Simulation summary

PBEsol gives a neutral silicon vacancy in tetragonal WSi₂ [I4/mmm] (-3.6% biaxial strain in the (001) plane, 27-atom supercell) an average outward movement of the atoms coordinating the defect site of -0.029 Å and a maximum displacement of a host atom from its unrelaxed position of 0.142 Å. r2SCAN gives a neutral Ni vacancy in Co2NiSi6 [C2/m] (36-atom cell) an average outward movement of the atoms coordinating the defect site of -0.064 Å and a maximum displacement of a host atom from its unrelaxed position of 0.070 Å.